We ran RPBE//r²SCAN+rVV10 on the reaction N-Zr(NMe2)3* + N2H4 → N-Zr(NMe2)2(NHNH2)* + HNMe2 (co-reactant's ligand exchange; following N-H* + Zr(NMe2)4 → N-Zr(NMe2)3* + HNMe2; the grafted Zr is bonded to one NH and one NH2 of the surface) on β-Si₃N₄(0001) terminated with 6.0 NH₂ and 6.0 NH groups per nm² (1.50 nm² cell) (remark: r2SCAN+rVV10 missed its lab check on barriers) and found that its activation barrier (from the adsorbed state) is 1.34 eV, its transition-state energy (relative to the separated reactants) is 1.06 eV and its reverse barrier (from the adsorbed products) is 0.51 eV.
We ran r²SCAN+rVV10 on the reaction O-WCl4* + H2O2 → O-WCl3(OOH)* + HCl (co-reactant's ligand exchange; following O-H* + WCl5 → O-WCl4* + HCl; the grafted W is bonded to one O and one OH of the surface) on α-cristobalite SiO₂(101) terminated by 4.9 non-geminal single silanol groups per nm² (1.63 nm² cell) (remark: this method missed its lab check on barriers; a lower path may exist; the saddle may be that of another motion) and found that its activation barrier (from the adsorbed state) is 1.12 eV, its transition-state energy (relative to the separated reactants) is -0.15 eV, its reverse barrier (from an intermediate) is 0.24 eV and its overall barrier (largest rise from any state to a later one, desorption included) is 1.21 eV.
When the reaction C3H7* → H* + C3H6(g) (β-hydride elimination; the group's β H atom goes to the Si atom that bore the alkyl) at the two atoms of one dimer (Si-C3H7 and Si-H) on 2×1-reconstructed Si(001) with all other surface sites terminated by H (2.36 nm² cell) is calculated with RPBE//r²SCAN+rVV10 (remark: not checked against measurements), the activation barrier is 3.17 eV and the reverse barrier (from the adsorbed products) is 2.19 eV.
When the reaction O-H* + O-InMe2* → (O)2InMe* + CH4 (later ligand exchange; following O-H* + InMe3 → O-InMe2* + CH4; the grafted In is bonded to one O and one OH of the surface) on hydroxylated monoclinic HfO₂(1̄11) surface bearing 2.3 terminal OH and 2.3 bridging OH per nm² (1.31 nm² cell) is calculated with r²SCAN+rVV10 (remark: this method missed its lab check on barriers), the activation barrier is 1.58 eV and the reverse barrier (from the adsorbed products) is 1.24 eV.
When the reaction Si2Cl6(g) + H* → SiCl3* + SiHCl3(g) (exchange with a surface group; the two bonds swap partners) at a surface Ge atom on Ge(111) surface with H termination (1.25 nm² cell) is calculated with RPBE//r²SCAN+rVV10 (remark: not checked against measurements), the activation barrier (from the adsorbed state) is 2.91 eV, the transition-state energy (relative to the separated reactants) is 3.12 eV, the reverse barrier (from the adsorbed products) is 3.00 eV and the overall barrier (largest rise from any state to a later one, desorption included) is 3.12 eV.
When the reaction ZnEt2 → ZnEt* + Et* (dissociative adsorption) on bare rutile TiO2(110) (1.15 nm² cell) is calculated with HSE06-D3(BJ)//r²SCAN+rVV10 (remark: r2SCAN+rVV10 missed its lab check on barriers; sensitive to the slab's thickness), the activation barrier (from the adsorbed state) is 0.23 eV, the transition-state energy (relative to the separated reactants) is -0.90 eV, the reverse barrier is 0.76 eV and the overall barrier (largest rise from any state to a later one) is 0.23 eV.
We ran ωB97M-V//r²SCAN+rVV10 on the reaction O-H* + O-In(NMe2)2* → (O)2In(NMe2)* + HNMe2 (later ligand exchange; following O-H* + In(NMe2)3 → O-In(NMe2)2* + HNMe2; the grafted In is bonded to two O of the surface) on hydroxylated bixbyite In2O3(111), with 3.4 bridging OH per nm² (1.78 nm² cell) (remark: r2SCAN+rVV10 missed its lab check on barriers) and found that its activation barrier is 0.16 eV and its reverse barrier (from the adsorbed products) is 0.12 eV.
We ran rev-vdW-DF2//r²SCAN+rVV10 on the reaction SiH2Cl* → SiH2* + Cl* (decomposition of an adsorbed fragment; the group's Cl moves to a surface Si atom that is three or more bonds from its site, and its Si atom bonds to a surface Si atom that is two bonds from its site) at the two atoms of one dimer (Ge-SiH2Cl and Ge-Cl) on otherwise unpassivated Si(001)-(2×1) (2.36 nm² cell) (remark: r2SCAN+rVV10 missed its lab check on barriers; a state with two lone dangling bonds may have a lower, spin-polarized form; the reference surface relaxed to a lower form) and found that its activation barrier is 0.46 eV and its reverse barrier is 0.79 eV.
We ran rev-vdW-DF2//r²SCAN+rVV10 on the reaction C3H8(g) → CH(CH3)2* + H* (dissociative adsorption; CH(CH3)2 goes to the In adatom and H to the In rest atom) at an adatom and the nearest rest atom (bare In and bare In) on clean InN(0001)-(2×2) surface with In adatoms (1.30 nm² cell) (remark: r2SCAN+rVV10 missed its lab check on barriers; its electronic state is in doubt; the path was followed in a higher electronic state; the surface has already gained unpaired spins) and found that its activation barrier (from the adsorbed state) is 1.71 eV and its overall barrier (largest rise from any state to a later one) is 1.71 eV.